| crystal | symmetry | system | functional | E_f [eV] |
|---|---|---|---|---|
| trigonal Nb3AlC2N2 | P3m1 | neutral nitrogen vacancy (next to 1 Al and 3 Nb), 32-atom cell, from the pure elements | r2SCAN meta-GGA | 2.48 |
| rhombohedral Ca2AgO6I | R3 | neutral native iodine interstitial, 30-atom cell, from the pure elements | DFT (PBEsol) | 2.02 |